Computed values

Within r²SCAN+U, ZnFe2CrO6 (R3) is found to have a maximum local magnetic moment of 3.91 μB, a volume magnetization μ_0M of 0.23 T and an E(lowest non-FM order) − E(FM) of -157 meV per magnetic atom.

Within PBE, Cr2FeTe4 (#12) is found to have a calculated electronic band gap of 0.0 eV.

Within r2SCAN, Ge3Mn5N8 (#1) is found to have a volume of 12 A^3/atom.

Within r2SCAN, CoGa4InZr (#123) is found to have a volume of 17 A^3/atom.